First-principles data

[r²SCAN+rVV10] low-BaSi2O5(100)/cubic Si(111) interface: shortest distance across the interface = 3.39 Å
[r²SCAN+rVV10] cubic BaS(100)/trigonal GeO2(10-11) interface: shortest distance across the interface = 2.21 Å
[r²SCAN+rVV10] hexagonal Hf(10-10)/rhombohedral BaGeF6(01-12) interface: shortest distance across the interface = 2.04 Å, interface dipole = 0.487 eV
[r²SCAN+rVV10] tetragonal AlInAs2(100) [zincblende (110)]/cubic Ge(100) interface, coincidence cell 3: shortest distance across the interface = 2.39 Å, interface dipole = -0.0805 eV
[r²SCAN+rVV10] body-centered cubic V(110)/orthorhombic Cu2CdGeS4(010) interface: shortest distance across the interface = 2.27 Å, interface dipole = 0.543 eV
[r²SCAN+rVV10] tetragonal Hf3Te2(001)/orthorhombic Sr3As4(110) interface: shortest distance across the interface = 2.94 Å, interface dipole = 0.641 eV
[r²SCAN+rVV10] cubic CoGa(110)/cubic GaAs(110) interface: shortest distance across the interface = 2.39 Å, interface dipole = 0.839 eV
[r²SCAN+rVV10] cubic CsAu(100)/cubic InP(100) interface, coincidence cell 2: shortest distance across the interface = 2.47 Å, interface dipole = -1.45 eV
[r²SCAN+rVV10] Fm-3m Au(111) on Pnma GeS(001), fit 4: shortest distance across the interface = 2.46 Å, interface dipole = 0.734 eV
[r²SCAN+rVV10] Pm-3m ScPt3(100) on P4/nmm PrOCl(001): shortest distance across the interface = 2.53 Å, interface dipole = 0.0412 eV
[r²SCAN+rVV10] Fd-3m YPt2(110) on Fm-3m GeTe(110): shortest distance across the interface = 2.44 Å, interface dipole = -1.74 eV
[r²SCAN+rVV10] face-centered cubic Pt(111)/cubic HfO2(111) interface, coincidence cell 2: shortest distance across the interface = 2.13 Å, interface dipole = 0.726 eV
[r²SCAN+rVV10] face-centered cubic Au(110)/hexagonal CaIn2P2(10-10) interface: shortest distance across the interface = 2.47 Å, interface dipole = 1.40 eV
[r²SCAN+rVV10] H-phase Ti2AlN(0001)/orthorhombic BaCO3(100) interface: shortest distance across the interface = 1.97 Å, interface dipole = 2.28 eV
[r²SCAN+rVV10] P-6m2 NbN(10-12) on I-4 ZnIn2Se4(001), fit 4: shortest distance across the interface = 2.55 Å, interface dipole = -0.518 eV
[r²SCAN+rVV10] I41md TaAs(001) on P21/c ZnAs2(100): shortest distance across the interface = 2.54 Å, interface dipole = -0.168 eV
[r²SCAN+rVV10] hexagonal La(0001)/hexagonal Ti3Se4(10-10) interface: shortest distance across the interface = 2.88 Å, ΔΦ (film relative to the substrate) = -0.222 eV
[r²SCAN+rVV10] Fm-3m LuN(100) on Fd-3m C(110), fit 2: shortest distance across the interface = 2.45 Å
[r²SCAN+rVV10] B1 NdSb(100)/cubic MgTe2(100) interface: shortest distance across the interface = 2.91 Å, interface dipole = -0.301 eV
[r²SCAN+rVV10] Fm-3m Au(111) on R-3c NdAlO3(0001), fit 4: shortest distance across the interface = 2.31 Å, interface dipole = 1.15 eV
[r²SCAN+rVV10] cubic TiRu(100)/trigonal CaMg2Bi2(10-11) interface: shortest distance across the interface = 2.53 Å, interface dipole = 0.794 eV
[r²SCAN+rVV10] cubic Ir(100)/sulvanite-type Cu3VSe4(100) interface, coincidence cell 2: shortest distance across the interface = 2.45 Å
[r²SCAN+rVV10] tetragonal TiAl(110)/tetragonal Pb2ZrTiO6(110) [perovskite (100)] interface: shortest distance across the interface = 1.89 Å, interface dipole = 1.54 eV
[r²SCAN+rVV10] face-centered cubic Al(111)/HfO2(011) (Pbca) interface: shortest distance across the interface = 1.85 Å, interface dipole = 0.918 eV
[r²SCAN+rVV10] Fm-3m Cu(110) on P21/c LaTaO4(001): shortest distance across the interface = 1.90 Å, interface dipole = 1.58 eV
[r²SCAN+rVV10] CaCu5-type YCo5(0001)/cubic GeTe(111) interface: shortest distance across the interface = 2.42 Å, interface dipole = 0.171 eV
[r²SCAN+rVV10] tetragonal Mo2N(101)/hexagonal BN(0001) interface, coincidence cell 2: shortest distance across the interface = 2.29 Å, interface dipole = 0.691 eV
[r²SCAN+rVV10] cubic LuPd(110)/orthorhombic Sr2SnS4(100) interface, coincidence cell 2: shortest distance across the interface = 2.44 Å, interface dipole = 0.745 eV
[r²SCAN+rVV10] tetragonal VNi3(112)/cubic PbSe(111) interface: shortest distance across the interface = 2.32 Å, interface dipole = 1.87 eV
[r²SCAN+rVV10] orthorhombic MoO3(100)/cubic Si(100) interface, coincidence cell 3: shortest distance across the interface = 1.59 Å, interface dipole = 2.10 eV
[r²SCAN+rVV10] face-centered cubic Au(110)/orthorhombic Sr2In2O5(100) interface, coincidence cell 2: shortest distance across the interface = 2.02 Å
[r²SCAN+rVV10] Fm-3m Ag(100) on Fm-3m LaN(100): shortest distance across the interface = 2.40 Å, interface dipole = 1.89 eV